DFT results

With RPBE at r²SCAN's lattice, we obtain for a S antisite on the Zn site (SZn) in cubic zinc sulfide (charge +2, Cs symmetry, local vibrational mode: the highest of 3 found about its light atoms, mainly a stretch of S-S) (remark: the structure may be metastable in r2SCAN; the ground state's spin is unsure; the defect has a further local mode, which wasn't calculated) an ω$_{harm}$ (64-site cell, 1 k-point) of 519 cm-1.
Calculations on an O dangling bond (backed by one Al and one H) with added H near the interface of amorphous Al2O3 on monolayer WSe2 (depth in a-Al$_{2}$O$_{3}$ = 0.8 Å, relative to interface 2) with HSE06+D3(BJ) (remark: one site in one model; a lower structure may be missing; not checked against measurements) yield a passivation reaction energy (negative if exothermic) exchanging atoms with H$_{2}$ molecules at a Fermi level at mid-gap of monolayer WSe$_{2}$ of -1.05 eV.
Calculations on zinc blende Al0.67Sc0.33N with Ti on 8.33% of the cation sites and C on 8.33% of the anion sites (stress-free, one quasi-random Al28Sc16Ti4C4N44 cell) with DFT-PBEsol (remark: not checked against measurements) yield an energy difference from the wurtzite phase, E − E$_{wurtzite}$ of 126.6 meV per formula unit.
With optB88-vdW//rev-vdW-DF2, we obtain for the reaction Ir(hfac)(CO)2(g) + 7 H2O(g) → Ir(s) + CF3CHO(g) + 5 CO2(g) + 11/2 H2(g) + 3 HF(g) (hfac: hexafluoroacetylacetonate) (remark: this method missed its lab check, putting depositions too far uphill) an electronic energy change of the reaction, ΔE of 0.43 eV, a reaction free energy ΔG(T = 200 °C, p$_{i}$ = 1 bar for each gas) of -4.61 eV, a reaction free energy ΔG(T = 300 °C, p$_{i}$ = 1 bar for each gas) of -5.41 eV and a reaction free energy ΔG(T = 400 °C, p$_{i}$ = 1 bar for each gas) of -6.24 eV.
With DFT-r2SCAN, we obtain for the (11$\bar{2}$0) facet of molybdenum monocarbide (No. 187) (WC structure type, 16.0 Å relaxed slab, surface cell 1×1, mixed Mo+C terminations, cleavage spacing 1.46 Å, Mo atom lying 1.37 Å below the outermost atom) an out-of-plane displacement Δz from the bulk site (positive outward) of -0.01 angstrom, a magnitude of the lateral shift from the unrelaxed bulk position of 0.01 angstrom, a q$_{Bader}$ of 1.38 e and a shortest molybdenum-carbon distance of 2.145 angstrom.
With DFT-r2SCAN, we obtain for a Zn atom (bonded to 4 O; 2.73 Å from the defect) at an O vacancy (charge +2; the missing O was bonded to 1 Ga and 2 Zn; nearest metals Ga at 2.4 Å, Zn at 2.7 Å, Zn at 2.7 Å, Zn at 2.7 Å and Zn at 2.8 Å) in amorphous oxide of Ga and Zn in the atomic ratio 1:5 (remark: such values missed their lab check; a learned potential made the glass) a ⁶⁷Zn C_Q of -13.8 MHz and a quadrupolar asymmetry of 0.42.
With r²SCAN+rVV10, we obtain for a C atom (in C5HF6O2; bonded to O and 2 C, and to Ta of the surface; one of 2 alike) of reacted hexafluoroacetylacetone (enol) (split into C5HF6O2 (on Ta) and H (on Ta)) on bare θ-TaN(0001), ending in Ta (adsorbed at a surface density of 1.12 × 10¹⁴ per cm²) (remark: the surface is metastable, as it has a lower form; other products may be lower) a C-O bond distance of 1.46 angstrom, a C-C bond distance of 1.49 angstrom, a C–Ta bond length to the surface of 2.13 angstrom and a height relative to the topmost heavy atom of the surface before adsorption of 2.1 angstrom.
With DFT-HSE06, we obtain for a Sr dopant on a Hf site paired with a Si dopant on a Hf site (SrHf–SiHf) in HZO (No. 7) (polar orthorhombic phase, Hf and Zr in alternate (001) planes, charge -1, spin 1/2, about C1 symmetry, nucleus: O with 2 Hf at 2.07 to 2.12 Å and 1 Zr at 2.15 Å, 2.56 Å from the atom with the most spin) (remark: this charge is never the stable one) a Fermi contact hyperfine coupling a$_{iso}$ of ¹⁷O of -8.53 MHz, a ¹⁷O dipolar hyperfine coupling T (A∥ = a$_{iso}$ + 2T) of -7.40 MHz, a nuclear quadrupole coupling constant of ¹⁷O of 1.67 MHz, a η$_{EFG}$ of 0.43, a site spin magnetisation (Voronoi-cell integration) of 0.041 electrons and a s-orbital spin population in the atom's PAW sphere of 0.001 electrons.
With r²SCAN+rVV10, we obtain for the band of the Hf-O stretch of O bonded to Hf and Y (one mode per cell) at the reacting site after the step Y-O-H* + HfCl4 → Y-O-HfCl3* + HCl (earlier: YCp3 binds at O-H and loses Cp as CpH, then H2O replaces the grafted group's Cp with OH, releasing CpH (twice)) on (101) surface of α-cristobalite SiO$_{2}$ with 4.9 Q³ silanols/nm² (in-plane cell area of 1.6 nm²) (remark: such values missed their lab check in r2SCAN+rVV10; one OH had gained or lost an atom beforehand, which the equation doesn't show; the product may have lower forms) a ν̃_harm of 829 cm-1 and a harmonic frequency ω of the deuterated analog (D for H) of 829 cm-1.
With DFT (LDA), we obtain for α-In$_{2}$Se$_{3}$-type AlInSe$_{3}$ QL, atomic order Se-Al-Se-In-Se (bottom first) (fixed-lattice homogeneous switching, polar form whose fourfold metal lies below) (remark: not checked against measurements) a switching barrier from the polar form of 94.36 meV per 5-atom cell and a ΔE$_{sw}$ back from the reversed form of 74.91 meV per 5-atom cell.
Calculations on the recoil ejection of F from the surface of fluorinated bixbyite In2O3(111), with 10.1 F per nm² (kick along the outward normal to the F atom, which has 1 F-In bond to the surface and is outermost, 1.78 nm² cell at 0 K, one trajectory after a recoil of 4.362 eV) with r²SCAN molecular dynamics yield a sphere-integrated magnetic moment on the F after 8.41 fs of 0.00 μB, a sphere-integrated magnetic moment on the F after 18.72 fs of 0.00 μB, a sphere-integrated magnetic moment on the F after 31.9 fs of 0.34 μB, a sphere-integrated magnetic moment on the F after 45.11 fs of 0.46 μB and a sphere-integrated magnetic moment on the F after 62.72 fs of 0.53 μB.
Calculations on Pt diffusing by the vacancy mechanism in rhodium silicide (No. 62) (substitutional on the Rh site, paired with a Rh vacancy, b < a < c setting) with optB86b-vdW on r²SCAN geometries (remark: the same calculation in r2SCAN missed its lab check) yield a Q at fixed vacancy concentration of 2.68 eV.
With r²SCAN+rVV10 on rev-vdW-DF2 geometries, we obtain for an ordered monolayer of the sulfonic acid C12H26O3S (R-SO3H → RSO3* + ½ H2, R = dodecyl) on bare Pt(111) surface (molecular coverage 3.75 nm⁻², 1 per periodic cell) (remark: not checked against measurements) a monolayer formation energy per molecule from the uncoated substrate and the vapor (negative values favorable) of -1.59 eV and a bare-substrate work function of 5.84 eV.
Calculations on Fe_In near the a-HfO$_{2}$/a-In$_{3}$GaZn$_{2}$O$_{8}$ interface (a-In$_{3}$GaZn$_{2}$O$_{8}$ side, 0.7 Å from interface 2, site with 6 O nearest neighbors) with DFT-HSE06 (remark: one site in one model; one charge is only metastable; the glass itself may hold the carrier; includes rebonding) yield an E − E$_{V}$ of amorphous In$_{3}$GaZn$_{2}$O$_{8}$ for the vertical -1 → 0 transition of 1.52 eV, a reorganization energy in the final charge state, q = -1 → 0 of 1.20 eV and a ΔQ (0/-1) of 15.0 amu^½ Å.
With rev-vdW-DF2, we obtain for the HCOOH* → CHOH* + O* step on the (10$\bar{1}$5) facet of Ru precovered with 1.2 DMBD per nm² (1.69 nm² cell, dmbd: 2,3-dimethylbutadiene) (remark: this method missed its lab check on clean surfaces' barriers; any barrier to entering the layer is left out) an apparent activation barrier, referenced to the gas-phase reactant of -0.57 eV.
Calculations on the gas-phase reaction Ni(CO)3(CNMe) → Ni(CO)3 + CNMe (CNMe: methyl isocyanide) with ωB97M-V//PBE0-D3(BJ) (remark: this method missed its lab check; unsure, as CCSD(T) disagrees) yield a Gibbs free energy of reaction at 700 K and 1 bar of 2 kJ mol⁻¹.
With r²SCAN with semicore states, we obtain for an In atom (bonded to 6 O at 2.10 to 2.28 Å) in amorphous In-Ga-Zn oxide (In:Ga:Zn = 3:1:1) (defect-free, quenched sample 7) (remark: such values missed their lab check, which had only other elements; a learned potential made the glass) a ¹¹⁵In NQCC (C_Q) of 203 MHz.
Calculations on a Ga dopant on a C site (GaC) in 4H-silicon carbide (4H structure, orientationally averaged, h site of the C sublattice, charge-neutral, 1 unpaired spin, 1×10²⁰ defects per cm³) with HSE06 (partly with r²SCAN force constants) + T-matrix and Boltzmann transport (remark: the same calculation in r2SCAN missed its lab check; leaves out scattering by the defect's spin or reorientation; rough, as its electronic state depends on the k-points) yield a lattice thermal conductivity κ$_{L}$ at 200 K of 174 W/(m K), a lattice thermal conductivity κ$_{L}$ at 400 K of 96.2 W/(m K) and a lattice thermal conductivity κ$_{L}$ at 600 K of 71.6 W/(m K).
With DFT-r2SCAN, we obtain for an In atom (with a share of the trapped electrons; neighbours O at 2.16, 2.20 and 2.28 Å; nearest metal Ga at 2.83 Å; 2.54 Å from the defect) at interstitial H (charge -1; as a hydroxyl; nearest metals Ga at 2.4 Å, Ga at 2.5 Å, In at 2.5 Å, Ga at 3.3 Å and Ga at 3.5 Å) in amorphous In-Ga-Zn oxide (In:Ga:Zn = 1:4:1) (remark: a learned potential made the glass; the structure isn't a minimum in HSE06; metals trap two of the electrons, and in HSE06 such forms are almost never as stable as charge +1; includes a lasting rearrangement of the glass) a defect-induced increase in the s-electron population of the atom's sphere of 0.28.
With HSE06 on r²SCAN geometries, we obtain for an O atom (bonded to 1 In and 3 Ga; 3.15 Å from the defect) at interstitial H (charge +1; as a hydroxyl; nearest metals Ga at 2.3 Å, In at 2.6 Å, Ga at 2.8 Å, Ga at 2.8 Å and Ga at 2.9 Å) in amorphous InGaZnO_x (In/Ga/Zn molar ratio 1/2/1) (remark: such values missed their lab check; a learned potential made the glass) a C_Q(¹⁷O) of 2.54 MHz.
With RPBE at r²SCAN's lattice, we obtain for a Si dopant on a Zr site paired with a Ge dopant on a Zr site (SiZr–GeZr) in monoclinic zirconia (q = -2, point group C1) (remark: the structure may be metastable in r2SCAN) an average distance between the defect Si atom and 4 neighboring O atoms of 1.664 angstrom.
With r²SCAN-D4/SMD//B3LYP-D4, we obtain for the Si-N cleavage reaction in silicon nitride wet etching by aqueous H$_{2}$PO$_{4}$⁻ (model cluster Si(NH$_{2}$)F$_{2}$-NHSiH$_{3}$) (3 additional explicit water molecules, 1 M etchant, associative mechanism) (remark: this method missed its lab check; probably overstates the barrier, as another protonated group would leave first; ωB97M-V's Si-N barriers are far below those from measured etch rates) a Gibbs free energy barrier at 25 °C (largest rise from the reactants or any preceding minimum) of 35.3 kJ mol⁻¹ and a log10 of the per-bond transition state theory rate in s⁻¹ at 25 °C in 1 M etchant of 6.6.
With r²SCAN ΔSCF, we obtain for an O atom (neighbours Ga at 1.81 Å (which has 5 O), Zn at 1.87 Å (5 O), Zn at 2.01 Å (4 O); 3.03 Å from the defect) at an O vacancy holding one H (charge +1; as H on metal; the missing O was bonded to 3 Ga; nearest metals Ga at 1.8 Å, Ga at 1.8 Å, Ga at 3.3 Å, Ga at 3.4 Å and Ga at 3.4 Å) in amorphous InGaZnO_x (In/Ga/Zn molar ratio 1/3/2) (remark: not checked against measurements; a learned potential made the glass; without the cell's charged background, about 0.2 eV higher per unit of positive charge) a ΔBE(O 1s) relative to the O mean in the defect-free film of -0.88 eV.
Calculations on the V_O + 2H defect close to the orthorhombic HfO$_{2}$(100)/amorphous SiO$_{2}$ interface (located 0.3 Å inside the orthorhombic HfO$_{2}$ layer from interface 1) with DFT-r2SCAN (remark: one site in one model; includes a wider rearrangement of the stack; the passivant doesn't stay bonded at the defect; its depth differs with its charge; not checked against measurements) yield a binding energy (positive if bound) relative to 2 separate atoms of interstitial H 6.4 Å into the amorphous SiO2 (Fermi level at the VBM of orthorhombic HfO2) of 1.48 eV.